Simulation summary

1. Sn2TiS4Te2 [C2/m]: rVV10 bulk elastic modulus 29 GPa
2. Cd7S6Se [R3m], Te substituting for S (site 2 of 6), 1 in 18: GAM (remark: doubtful: it includes the strain energy of another functional's geometry) substitution energy 0.63 eV
3. hexagonal close-packed barium: r²SCAN cell parameter a 4.510 Å, lattice parameter c 7.490 Å, density 3.456 g/cm3, mean nearest-neighbour (NN) spacing 4.510 Å, minimum atomic pair distance r_min 4.510 Å; vs measured: Ba (Im-3m): density = 3.59 g/cm³
4. TaNi3 [Pm-3n], substitutional Nb impurity at the Ta site (NbTa), 1-in-8 replacement: r²SCAN density of states within about 0.4 eV of the Fermi energy 0.843 states/eV per atom